{"formula": "YPdAu4", "sg": "#160", "xc": "r²SCAN-L", "remark": "doubtful: it includes the strain energy of another functional's geometry", "heat of formation [eV atom⁻¹]": -0.5}
{"formula": "Nb4GaSi", "sg": "#97", "xc": "MS2", "remark": "doubtful: it includes the strain energy of another functional's geometry", "heat of formation [eV atom⁻¹]": -0.4}
{"formula": "Ca6MgCd3Ga2", "sg": "#107", "xc": "LDA", "heat of formation [eV atom⁻¹]": -0.4}
{"formula": "Be4Se3O", "sg": "#215", "xc": "MACE-MPA-0 (machine-learned potential)", "heat of formation [eV atom⁻¹]": -1.1}
{"formula": "InGaB4N6", "sg": "#8", "xc": "PBEsol", "heat of formation [eV atom⁻¹]": -0.6}
{"formula": "La2ScSbTe6", "sg": "#8", "xc": "rVV10", "heat of formation [eV atom⁻¹]": -1.0}
{"formula": "SnCd4Se4Te", "sg": "#160", "xc": "rVV10", "heat of formation [eV atom⁻¹]": -0.4}
{"formula": "In2GaSb3", "sg": "#156", "xc": "r2SCAN", "heat of formation [eV atom⁻¹]": -0.2}
{"formula": "Al3InAsBi3", "sg": "#25", "xc": "PBEsol", "heat of formation [eV atom⁻¹]": 0.0}
{"formula": "RaGa2H6", "sg": "R3m", "xc": "N12", "remark": "doubtful: it includes the strain energy of another functional's geometry", "heat of formation [eV atom⁻¹]": 0.0}
{"formula": "WV2S2Se4", "sg": "Cm", "xc": "r²SCAN+D3(BJ)", "heat of formation [eV atom⁻¹]": -0.9}
{"formula": "NaBiSSe", "sg": "#160", "xc": "LDA", "remark": "doubtful: it includes the strain energy of another functional's geometry", "heat of formation [eV atom⁻¹]": -0.8}